With r2SCAN, we obtain for Sr$_2$CaZn (P4mm) an electrical resistivity at 300 K of 26.6 uOhm cm.

Calculations on Rb2CaCd2Te4 (C2/m) with r2SCAN yield a V/N of 36.8 A^3/atom.